Simulation summary

(110) FeCoGaSi surface (#216), t_film = 7.9 Å by GGA-PBEsol → density of electronic states g(E) within roughly 0.2 eV on either side of the Fermi level 0.736 states/eV per atom
La₂Au₄ZnGa₃ (#115), indium dopant on a gallium site (InGa) (5-fold site), substituted fraction x = 1/12 by HISS → density of electronic states g(E) within roughly 0.4 eV on either side of the Fermi level 0.437 states/eV per atom
LaScCu₄ (#191), neutral scandium-on-lanthanum antisite defect (ScLa), 24-atom supercell by HSEsol → density of electronic states g(E) within roughly 0.4 eV on either side of the Fermi level 0.586 states/eV per atom
ZnGaNO (Pca21), Se substituting for N, 1 in 8 by HSE06 hybrid DFT (remark: doubtful: the k-mesh, or the interpolation on it, may be too coarse) → ΔE_sub 2.3 eV
Cd4As5P3 (P1) by r2SCAN meta-GGA → E_form -0.1 eV per atom
Mo₂VSe₅Te, aluminum dopant on a molybdenum site (Al_Mo) (next to 4 Se and 2 Te) in a sheet, substituted fraction x = 1/6 by r2SCAN meta-GGA (remark: doubtful: the moment doesn't fit the electron count, so bands are partly filled on this k-mesh) → total spin moment per cell 1.231 Bohr magnetons, largest local magnetic moment (spin contribution) 0.933 Bohr magnetons
InGa₃Se₄ (#186), cadmium dopant on a gallium site (CdGa) (site 3 of 3), substituted fraction x = 1/18 by HSE06+D3(BJ) (remark: doubtful) → total spin moment per cell 1 Bohr magnetons
PdAu, (100) surface slab, ~9 Å thick ({0001} of the parent hexagonal lattice), outermost Au replaced by Cu by GGA-PBEsol → density of electronic states g(E) within roughly 0.2 eV on either side of the Fermi level 0.745 states/eV per atom
(001) Sn₃Se₄ surface (#12), t_film = 6.2 Å by TM (remark: doubtful: it includes the strain energy of another functional's geometry) → surface formation energy 0.5 J/m²
NbW₄S₈Se₂ (#8), nanosheet, 1 ML by HSE06 hybrid DFT (remark: doubtful: it includes the strain energy of another functional's geometry) → E_form -0.9 eV per atom
(101) TaRh₂ surface (#141), t_film = 7.6 Å by r2SCAN meta-GGA → WF 4.3 eV
GaNbO4 (P2/c), (010) surface, 5.6 Å film by WC (remark: doubtful: the cells may differ in a second way, such as a distortion that only some of them made, so their differences needn't come from the stated change) → ionisation energy 7.5 eV
B4PAsSb2 (Pmm2), S substituting for As, 1 in 8 by GGA-PBEsol (remark: doubtful) → ΔE_sub 0.8 eV
MoIrSi (#62), arsenic dopant on a silicon site (AsSi), substituted fraction x = 1/8 by DFT-LDA (remark: doubtful: it includes the strain energy of another functional's geometry) → ΔE_sub 1.5 eV
Sc₃HfCu₂ (#123), neutral missing scandium atom (VSc) (8-fold site), 24-atom supercell by HSE06 hybrid DFT → density of electronic states g(E) within roughly 0.4 eV on either side of the Fermi level 0.729 states/eV per atom
SnGeBi₂Se₅ (#8), silver dopant on a tin site (AgSn), substituted fraction x = 1/4 by HSE06 hybrid DFT (remark: doubtful: the k-mesh, or the interpolation on it, may be too coarse) → calculated largest gap near E_F 0.623 eV
manganese selenide (MnSe) (#119), iron dopant on a manganese site (FeMn), substituted fraction x = 1/16 by HSE06 hybrid DFT (remark: doubtful) → calculated largest gap near E_F 3.160 eV; vs experimental value: undoped MnSe (NaCl type, Fm-3m): band gap = 2.5 eV
Ti₂ZnN MAX phase by GGA-PBEsol → density of electronic states g(E) within roughly 0.4 eV on either side of the Fermi level 0.540 states/eV per atom
(010) Ag₂CuAl₄ surface (#44), t_film = 7.7 Å by r2SCAN meta-GGA (remark: doubtful: the cells may differ in a second way, such as a distortion that only some of them made, so their differences needn't come from the stated change) → mean nearest-neighbour distance 2.620 Å, vertical distance between the film's topmost and bottommost nuclei 8.398 Å, minimum atomic pair distance r_min 2.501 Å
Sc₅Ru₄In (#123) by PBEsol+DMFT → largest paramagnetic-state d-shell local moment at long times 0.089 Bohr magnetons, largest unscreened (instantaneous) d-shell local moment 1.436 Bohr magnetons, quasiparticle mass enhancement 1.067
WMoVSe₆, neutral molybdenum-on-selenium antisite defect (Mo_Se) (next to 2 Mo and 1 W) in a sheet, 27-atom supercell by BEEF-vdW → total spin moment per cell 1 Bohr magnetons, largest local magnetic moment (spin contribution) 0.592 Bohr magnetons
Sc₅SbTe₄ (#87), neutral interstitial carbon atom (Cᵢ), 30-atom supercell by r2SCAN meta-GGA → density of electronic states g(E) within roughly 0.4 eV on either side of the Fermi level 0.582 states/eV per atom
Zr₅Pb₃Se (#193) by DFT-LDA → density of electronic states g(E) within roughly 0.4 eV on either side of the Fermi level 0.547 states/eV per atom
(100) FeIrPt₆ surface (#139), t_film = 3.9 Å by r2SCAN meta-GGA → surface formation energy 2.3 J/m²